FePt4Au (P4/mmm); DFT-r2SCAN; E_form: -0.13 eV per atom
Er3Ni6Si2 (Im-3m, cubic); DFT-r2SCAN; E_form: -0.70 eV per atom
AcAlV2O8 (P-3m1, trigonal); DFT-r2SCAN; E_form: -3.06 eV per atom
Rb3KBi2O5 (Cm, monoclinic); DFT-r2SCAN; E_form: -1.45 eV per atom
Ni5Pd12Pt (C2/m, monoclinic); DFT-r2SCAN; E_form: 0.01 eV per atom
Cs2MnI4 (P21/m, monoclinic); r²SCAN+U+rVV10; E_form: -1.41 eV per atom
C14H12O4 (P-1, triclinic); r²SCAN+rVV10; E_form: -0.28 eV per atom
YRuSi3 (I4mm, tetragonal); DFT-r2SCAN; E_form: -0.69 eV per atom
Rb3CdFe2F9 (C2, monoclinic); r²SCAN+U; E_form: -2.77 eV per atom
La3FeSn3 (C2/m, monoclinic); DFT-r2SCAN; E_form: -0.68 eV per atom
La3MnAlSe7 (P63); r²SCAN+rVV10; E_form: -1.88 eV per atom
Ag2InSbS4 (Pmn21); r²SCAN+rVV10; E_form: -0.34 eV per atom
RbK2Tl3Cl6 (C2/m); r²SCAN+rVV10; E_form: -1.73 eV per atom
Li2TcF6 (P-31m, trigonal); DFT-r2SCAN; E_form: -2.84 eV per atom
Co4BP3 (Pm, monoclinic); DFT-r2SCAN; E_form: -0.39 eV per atom
V3Te4Se2 (C2/m, monoclinic); r²SCAN+rVV10; E_form: -0.59 eV per atom
Sr2ReO3N (Cmcm); DFT-r2SCAN; E_form: -2.23 eV per atom
YbPt (Pnma, orthorhombic); DFT-r2SCAN; E_form: -1.19 eV per atom
C9H14CuF3O3S (P-1, triclinic); r²SCAN+rVV10; E_form: -0.49 eV per atom
NaCuZrTe3 (Pnma, orthorhombic); r²SCAN+rVV10; E_form: -0.87 eV per atom
CaMg3Pd (Pnma); DFT-r2SCAN; E_form: -0.38 eV per atom
SrYAgS3 (Cmcm); DFT-r2SCAN; E_form: -1.85 eV per atom
Sc4CoCu2Al (R-3m, rhombohedral); DFT-r2SCAN; E_form: -0.31 eV per atom
Gd2Sc2Ga2O (I4/mmm, tetragonal); DFT-r2SCAN; E_form: -1.43 eV per atom
PtAg2Zn3 (Cmmm, orthorhombic); DFT-r2SCAN; E_form: -0.23 eV per atom
Hf2CrSi2 (P4/mbm, tetragonal); DFT-r2SCAN; E_form: -0.64 eV per atom
Zr6CuAs2 (P-62m, hexagonal); DFT-r2SCAN; E_form: -0.74 eV per atom
PdPt2Ga2 (C2/m, monoclinic); DFT-r2SCAN; E_form: -0.63 eV per atom
TmScIn2Te4 (P2/m); r²SCAN+rVV10; E_form: -1.04 eV per atom
Pt6InGa (P4/mmm); DFT-r2SCAN; E_form: -0.44 eV per atom
Tl2Pb3Br8 (C2/m, monoclinic); r²SCAN+rVV10; E_form: -0.97 eV per atom
Ba2LaMnSe5 (Cmc21); r²SCAN+rVV10; E_form: -1.90 eV per atom